Calculated properties

When Ga at the Hf position neighboring N at the O position in ordered Hf$_{0.5}$Zr$_{0.5}$O$_2$ (Pc, #7) (polar orthorhombic phase, Hf and Zr in alternate (001) planes, charge +1, spin 1/2, on the O site with 2 Hf and 1 Zr at a mean 2.11 Å, about C1 symmetry, nucleus: Zr with 7 O at 2.04 to 2.31 Å, 3.08 Å from the atom with the most spin) is calculated with PBEsol on HSE06 geometries, the ⁹¹Zr quadrupole coupling constant C$_Q$ is -42.9 MHz and the ∫(ρ↑ − ρ↓) dV over the atom's Voronoi cell is 0.013 electrons. We ran DD-PBE0 on HSE06 geometries on Ga at the Zr position neighboring a vacancy on the O sublattice in m-zirconia (charge +2, spin 1/2, on the O site with 3 Zr at a mean 2.09 Å, about C1 symmetry, nucleus: Zr with 6 O at 2.02 to 2.20 Å, 2.18 Å from the atom with the most spin) and found that its ⁹¹Zr quadrupole coupling constant C$_Q$ is -76.2 MHz and its ∫(ρ↑ − ρ↓) dV over the atom's Voronoi cell is -0.017 electrons. When a vacancy on the Zr sublattice in zircon (ZrSiO$_4$) (charge -1, spin 1/2, about C1 symmetry, nucleus: Zr with 8 O at 1.98 to 2.38 Å, 2.38 Å from the atom with the most spin) is calculated with DD-PBE0 on HSE06 geometries (remark: this charge is never the stable one; the state is in doubt), the ⁹¹Zr quadrupole coupling constant C$_Q$ is -48.9 MHz and the ∫(ρ↑ − ρ↓) dV over the atom's Voronoi cell is -0.009 electrons. When Zr at the Mg position in rock-salt magnesium oxide (charge +1, spin 1/2, about D4h symmetry, nucleus: Zr with 6 O at 2.10 to 2.18 Å, part of the defect and with the most spin) is calculated with r2SCAN on HSE06 geometries (remark: not checked against measurements), the ⁹¹Zr quadrupole coupling constant C$_Q$ is -15.0 MHz. When Li at the Ga position neighboring Zr at the Ga position in beta-gallium oxide (charge +1, spin 1, on the Ga site with 4 O at a mean 1.84 Å and the Ga site with 6 O at a mean 2.00 Å, about C1 symmetry, nucleus: Zr with 6 O at 2.03 to 2.17 Å, part of the defect, 4.85 Å from the atom with the most spin) is calculated with r2SCAN on HSE06 geometries (remark: the sign means little, as η is near 1), the ⁹¹Zr quadrupole coupling constant C$_Q$ is -35.8 MHz.